Computed values

Within vdW-DF-C09, Li2SnTe3 (No. 44) (remark: without LO-TO splitting) is found to have a highest optical phonon frequency at Γ of 364 cm⁻¹.